DFT results

## one CO molecule on free-standing monolayer h-BN with a triangular nine-atom hole (six B and three N) whose 9 rim atoms each carry one H
RPBE-D3(0) on r2SCAN+rVV10 geometries results
remark: r2SCAN+rVV10 missed its lab check on the few such cases measured; partly strain, at r2SCAN+rVV10's lattice constant
barrier to pass through the sheet from its deepest physisorption well: 0.15 eV
overall translocation barrier relative to the in-pore binding site: 0.152 eV